{"formula": "elpasolite F6FeNaRb2", "case": "(2 1 0) surface plane", "xc": "r²SCAN+U", "surface energy σ [J/m²]": 0.5}
{"formula": "Hf2InN", "sg": "P63/mmc", "case": "(10-11) surface plane", "xc": "DFT-r2SCAN", "surface energy σ [J/m²]": 1.6}
{"formula": "BNi2", "sg": "I4/mcm", "case": "(1 1 2) surface plane, no spin", "xc": "DFT-r2SCAN", "surface energy σ [J/m²]": 2.5}
{"formula": "ordered PbTe0.5S0.5", "sg": "R-3m", "case": "(01-12) surface plane", "xc": "DFT-r2SCAN", "surface energy σ [J/m²]": 0.3}
{"formula": "ordered Sn0.5Si0.5Se", "sg": "Pmc21", "case": "(1 1 0) surface plane", "xc": "r²SCAN+rVV10", "surface energy σ [J/m²]": 0.4}
{"formula": "Li3MgAg6", "sg": "P21/m", "case": "(010) surface", "xc": "DFT-r2SCAN", "surface energy σ [J/m²]": 0.8}
{"formula": "Cu15Ge8Mg8NbTe32", "sg": "I-4", "case": "(1 0 1) surface plane", "xc": "r²SCAN+rVV10", "surface energy σ [J/m²]": 0.5}
{"formula": "Fe2TaGa", "sg": "Fm-3m", "case": "(210) surface", "xc": "DFT-r2SCAN", "surface energy σ [J/m²]": 2.4}
{"formula": "ZrCoGa2", "sg": "I4mm", "case": "(110) surface", "xc": "DFT-r2SCAN", "surface energy σ [J/m²]": 1.7}
{"formula": "C6O10N10F2", "sg": "P21/c", "case": "(11-1) surface", "xc": "r²SCAN+rVV10", "surface energy σ [J/m²]": 0.1}
{"formula": "AsInSe", "sg": "P21/m", "case": "(1 0 0) surface plane", "xc": "r²SCAN+rVV10", "surface energy σ [J/m²]": 0.2}
{"formula": "AlSiY", "sg": "I41md", "case": "(1 1 0) surface plane", "xc": "r²SCAN+rVV10", "surface energy σ [J/m²]": 1.3}